* c-BAs, Ti_B, charge state -1, 2 unpaired electrons, off-site Ti resembling a vacancy-interstitial pair: r²SCAN Ti off-site displacement Δr 1.93 Å
* zincblende GaAs, Ti_Ga, charge state -1, 2 unpaired electrons: r²SCAN Ti off-site displacement Δr 0.00 Å